VMnZn6 (P4/mmm, #123), -1.6% (001) biaxial strain by MACE-MPA-0 (machine-learned potential) -> strain energy 3.210 meV per atom, ⟨σ_∥⟩ (tension positive) -2.369 GPa
CuInC2O6 (R-3, #148), +2.25% biaxial strain in (0001), no Poisson relaxation by SevenNet-l3i5 (machine-learned potential) -> strain energy 8.218 meV per atom, ⟨σ_∥⟩ (tension positive) 5.056 GPa
SnSi5Ge6 (Pmm2, #25), under uniaxial strain of -0.75% in the [010] direction by SevenNet-0 (machine-learned potential) -> strain energy 0.277 meV per atom, uniaxial stress (tension positive) -0.521 GPa
ordered Si0.5Ge0.5 (Pm, #6), under uniaxial strain of +1.6% in the [010] direction by GFN1-xTB (tight binding) -> strain energy 1.921 meV per atom, uniaxial stress (tension positive) 1.597 GPa
Si8C7Ge (Pm, #6), under uniaxial strain of +1.2% in the [001] direction by PET-OMAD-S (machine-learned potential) -> strain energy 2.029 meV per atom, uniaxial stress (tension positive) 4.623 GPa
ordered Ba0.5Sr0.5TiO3 (Pm, #6), +1.6% (100) biaxial strain by PET-OMAD-S (machine-learned potential) -> strain energy 3.391 meV per atom, ⟨σ_∥⟩ (tension positive) 2.890 GPa
MgCd2CoO4 (Cm, #8), under uniaxial strain of -3% in the [001] direction by MACE-MPA-0 (machine-learned potential) -> strain energy 3.621 meV per atom, uniaxial stress (tension positive) -2.439 GPa
CuAlCr4S8 (F-43m), -1% biaxial strain in the (111) plane by MACE-MPA-0 (machine-learned potential) -> strain energy 1.825 meV per atom, ⟨σ_∥⟩ (tension positive) -1.672 GPa